First-principles data

compound	symmetry	theory	remark	enthalpy of formation [eV per atom]	experiment
Zn4SnGe3O12	Cm	MACE-MPA-0 (machine-learned potential)	-	-1.65	-
Sr3Zr2Nb2O12	No. 166	SevenNet-l3i5 (machine-learned potential)	-	-2.98	-
Y2ZnCu	No. 225	PW91	-	-0.32	-
orthorhombic GeSe	-	PET-OMat-S (machine-learned potential)	doubtful: it includes the strain energy of another functional's geometry	-0.22	formation enthalpy = -50.3 kJ/mol (298.15 K)